Calculated properties

We ran HSE06 hybrid DFT on Sn_Ga with an additional F near the a-SiO2/a-InGaZnO4 interface, model 2 (in the amorphous InGaZnO4, 3.9 Å away from interface 1) (remark: one site in one model; not checked against measurements) and found that its detachment energy of fluorine as a free atom when the Fermi level lies at the valence band edge of amorphous InGaZnO4 is 0.64 eV, its F binding energy with E_F at midgap of a-InGaZnO4 (free-atom reference, positive = bound) is 1.95 eV and its detachment energy of fluorine as a free atom when the Fermi level lies at the conduction band edge of amorphous InGaZnO4 is 3.26 eV.